Computed values

Compound, Symmetry, System, Functional, Remark, Result
CoSi2 (cobalt disilicide), "Fm-3m, No. 225", substitutional antimony impurity at the cobalt site (Sb_Co), RPBE, not checked against measurements, "formation energy relative to the most stable Sb site in the extreme Co-rich limit, where a native defect has zero formation energy 1.74 eV; formation energy relative to the most stable Sb site in the extreme Si-rich limit, where a native defect has zero formation energy 0.38 eV; formation energy above that of the most favorable Sb site, for chemical potentials at the middle of their allowed range 1.06 eV"
Al3Sc (scandium trialuminide), "Pm-3m, No. 221", substitutional antimony impurity at the scandium site (Sb_Sc), DFT (PBEsol), not checked against measurements, "formation energy relative to the most stable Sb site in the extreme Al-rich limit, where a native defect has zero formation energy 0.62 eV; formation energy relative to the most stable Sb site in the extreme Sc-rich limit, where a native defect has zero formation energy 4.00 eV; formation energy above that of the most favorable Sb site, for chemical potentials at the middle of their allowed range 2.31 eV"
NiSi (nickel monosilicide), "Pnma, No. 62", substitutional antimony impurity at the silicon site (Sb_Si), DFT (PBEsol), not checked against measurements, "formation energy relative to the most stable Sb site in the extreme Ni-rich limit, where a native defect has zero formation energy 0.00 eV; formation energy relative to the most stable Sb site in the extreme Si-rich limit, where a native defect has zero formation energy 0.00 eV; formation energy above that of the most favorable Sb site, for chemical potentials at the middle of their allowed range 0.00 eV"